Simulation summary

r²SCAN gives Ca3Ni2Sn3 in Cmcm, No. 63 an elastic constant (C44) of 28.6 GPa, an elastic constant (C55) of 36.6 GPa and an elastic constant (C66) of 30.0 GPa.

r²SCAN gives Ti3Al5 in Cmmm, No. 65 a states at the Fermi level per eV per atom of its element (Ti 3d) of 1.05 and a states at the Fermi level per eV per atom of its element (Al 3p) of 0.13.

r²SCAN gives Zn3Al9S16 in R3m, No. 160 a bulk modulus of 95 GPa.

r2SCAN+U+rVV10 shifted to the HSE06 gap gives K2Tl2MnCl6 in C2/m, No. 12 a refractive index at 589 nm (at 7° from a) of 1.81, a refractive index at 589 nm (along b) of 1.83 and a refractive index at 589 nm (nearly perpendicular to the ab plane) of 1.86.